Computed values

* Ag3PS3 in P21/c, No. 14: HSE calculated band gap 2.26 eV
* Cu2FeGeTe4 in I-42m, No. 121: r2SCAN+rVV10 shear modulus 23.8 GPa, Young's modulus 62.8 GPa, Poisson ratio 0.32, density 5.99 g/cm³, hydrostatic bulk modulus 57.1 GPa, universal anisotropy index 0.81